Q: What does DFT-LDA give for La2Se3 (R-3m)?
A: The bulk modulus B is 29 GPa.